Computed values

Q: What does DFT-PBE give for Co2 Ni1 Si6(10-10) surface [#164] (9.8 Å film)?
A: The surface energy is 1.83 J/m2.